{"compound": "Bi2ScO6", "space_group": "P321", "method": "DFT-r2SCAN", "strain at the best simple match to SrTiO3(111) that keeps its symmetry [%]": 3.26}
{"compound": "Ti2NbO6", "space_group": "P-31m", "method": "DFT-r2SCAN", "strain at the best simple match to SrTiO3(111) that keeps its symmetry [%]": 4.11}